| Crystal | System | Method | Remark | ΔH_rxn(298 K) [eV] |
|---|---|---|---|---|
| reaction W(CO)6(g) + 9/2 N2H4(g) → W(s) + 6 HCN(g) + 3/2 N2(g) + 6 H2O(g) | - | ωB97M(2) with measured sublimation enthalpies | the same calculation in ωB97M-V missed its lab check | -0.70 |
| reaction Ni(dmap)2(g) + 3 SiH2Cl2(g) → NiSi(s) + Hdmap(g) + CH3N(CH3)CH2C(CH3)O(g) + 2 SiHCl3(g) + 2 H2(g) | Hdmap: 1-dimethylamino-2-propanol, dmap: 1-dimethylamino-2-propoxide | CCSD(T) with measured sublimation enthalpies and rev-vdW-DF2's formation energy of the solid | - | -0.69 |